{"compound": "Ca and Ti co-doped wurtzite Al0.75Sc0.25N (8.33% and 8.33% of cation sites, respectively)", "system": "σ = 0, monodomain, single SQS configuration, Al28Sc12Ti4Ca4N48", "method": "LDA", "remark": "not checked against measurements", "elastic constant C11 [GPa]": 281, "elastic constant C12 [GPa]": 155, "elastic constant C13 [GPa]": 136, "elastic constant C33 [GPa]": 182, "elastic constant C44 [GPa]": 93}
{"compound": "Si0.5Ge0.5(100)-(2×1), with one H on each dimer atom", "system": "surface Si atom (bonded to H and 2 Ge, and to O of the adsorbate; 0.3 Å above the adsorbate-free surface's top heavy atom) beside reacted N2O (split into N2 (with no bond to the surface) and O (on Si)), coverage 0.82 per nm²", "method": "r2SCAN ΔSCF on r2SCAN+rVV10 geometries", "remark": "one random arrangement of the alloy; other products may be lower", "core-level Si 2p3/2 binding energy (from the vacuum level of the adsorbate-free surface, calibrated to one measured line) [eV]": 105.04, "core-level Si 2p3/2 binding-energy shift (relative to the substrate's own line) [eV]": 1.09, "initial-state part of the Si 2p3/2 shift (relative to the substrate's own line) [eV]": 0.46, "final-state (screening) part of the Si 2p3/2 shift (relative to the substrate's own line) [eV]": 0.63}
{"compound": "Pca2_1 HfO2:Zr (50% of cation sites) with the dopants placed in successive adjacent cation planes perpendicular to the polar phase's c axis", "system": "σ = 0, Hf16Zr16O64 simulation cell, monodomain, direction 1 = longest axis, direction 3 = +P defined from the fluorite structure", "method": "r2SCAN+rVV10", "remark": "not checked against measurements", "elastic constant C44 [GPa]": 93, "elastic constant C55 [GPa]": 95, "elastic constant C66 [GPa]": 135}
{"compound": "HfAu", "space_group": "P4/nmm", "system": "r2SCAN structure", "method": "LAK", "mean Fermi velocity [×10⁵ m/s]": 6.27}
{"compound": "half-reaction [Ge(OH)3(H2O)2]⁺(aq) + 2 e⁻ → [Ge(OH)3]⁻(aq) + 2 H2O", "method": "PBE0-D3(BJ)/SMD//B3LYP-D4 with no outer waters and a literature proton hydration energy", "remark": "the same calculation in ωB97M-V/SMD missed its lab check; the method's mean absolute error on like measurements is 0.38 V", "standard reduction potential vs SHE [V]": -0.24}
{"compound": "a-Si3N4 surface bearing 4.3 NH2 groups and 4.3 NH groups per nm²", "system": "reaction [C5H7O2]* + Hf(MeCp)2Me(OMe) → Me* + [C5H7O2]Hf(MeCp)2(OMe) (Hf(MeCp)2Me(OMe) = methoxo(methyl)bis(methylcyclopentadienyl)hafnium) at a full inhibitor layer of acetylacetone (enol) (bound by Hacac + NH2* → C5H7O2* + NH3; 3.4 per nm²), less one molecule per cell,, 1.16 nm² supercell, gas pressure 10 Pa", "method": "transition-state theory on HSE06-D3(BJ)//r2SCAN+rVV10", "remark": "not checked against measurements; a higher saddle may lie on the way; an unconfirmed saddle; its edge-sharing tetrahedra may be unusually reactive; one patch of a glass that a learned potential made; the slab has a lower form; with estimated vibrations", "log10 of the rate constant of the reaction from the adsorbed state in s⁻¹ (250 °C)": -25.1}
{"compound": "thermal ALD of IrSi on Si-terminated IrSi(011) (axes b < a < c) from Ir(C2H4)2Cp, then SiCl4, then H2", "system": "doses: 10 Pa for 2 s then 100 Pa for 10 s then 100 Pa for 10 s, with 5 s purges", "method": "a mean-field microkinetic model on optB88-vdW//rev-vdW-DF2 (worse than guessing on published processes)", "remark": "this model missed its lab check; growth from the precursor alone may be false; the model has no sink for the precursor's carbon, so any that stays limits growth; self-limited growth, off the film's composition, with solid C favoured", "net Ir growth per cycle (400 °C) [atoms/nm²]": 5.8, "net Si growth per cycle (400 °C) [atoms/nm²]": 1.0}
{"compound": "a-InGaZnO4 at a low density of 4.75 g/cm³", "system": "O atom (bonded to 1 Ga and 2 Zn; 3.24 Å from the defect) at an O vacancy (charge +2; the missing O was bonded to 1 In, 1 Ga and 1 Zn; nearest metals In at 2.4 Å, Zn at 2.5 Å, Ga at 3.0 Å, Ga at 3.4 Å and Zn at 3.8 Å)", "method": "r2SCAN", "remark": "not checked against measurements; a learned potential made the glass; includes a lasting rearrangement of the glass; without the cell's charged background, about 0.2 eV higher per unit of positive charge; with the core hole its sign may differ", "initial-state O 1s binding-energy shift (relative to its element's mean in the defect-free film) [eV]": -0.04, "initial-state O 1s binding-energy shift (relative to the same atom without the defect) [eV]": 0.13}
{"compound": "gas-phase dissociative electron attachment e⁻ + Hdmae → NMe2⁻ + CH2CH2OH", "system": "parent molecule: 2-dimethylaminoethanol", "method": "PBE0-D3(BJ)//ωB97X-D3(BJ)", "remark": "not checked against measurements", "thermochemical threshold energy at 0 K [eV]": 2.84}
{"compound": "an isolated pair of neutral V and Y atoms", "system": "lowest electronic state found, relative to the separate atoms", "method": "scalar-relativistic LDA", "remark": "not checked against measurements", "interaction energy (0.6 Å apart) [eV]": 860.8, "interaction energy (0.7 Å apart) [eV]": 511.9, "interaction energy (0.8 Å apart) [eV]": 303.3, "interaction energy (0.9 Å apart) [eV]": 181.4, "interaction energy (1 Å apart) [eV]": 112.6, "interaction energy (1.1 Å apart) [eV]": 69.19}
{"compound": "amorphous In-Ga-Zn oxide (In:Ga:Zn = 3:1:2)", "system": "11 non-hydroxyl O atoms (those within 4 Å of the defect) at interstitial H (charge -1; as a hydroxyl; nearest metals Zn at 2.3 Å, Zn at 2.5 Å, In at 2.6 Å, In at 2.6 Å and In at 2.9 Å)", "method": "r2SCAN", "remark": "not checked against measurements; a learned potential made the glass; it may ionize in a larger cell; metals trap two of the electrons, and in HSE06 such forms are almost never as stable as charge +1; without the cell's charged background, about 0.2 eV higher per unit of positive charge", "mean initial-state O 1s binding-energy shift (relative to the same atoms without the defect) [eV]": 0.09}
{"compound": "aqueous cleavage of the Si-N bond of Si(OH)3-NH2 (a cluster model of silicon nitride) by NH2OH (by its O)", "system": "3 extra explicit H2O, [etchant] = 1 M, associative alternative to the lowest pathway found", "method": "r2SCAN-D4/SMD//B3LYP-D4", "remark": "this method missed its lab check; ωB97M-V's Si-N barriers are far below those from measured etch rates", "Gibbs energy barrier at 25 °C (largest rise from the reactants or any minimum reached first) [kJ/mol]": 36.7}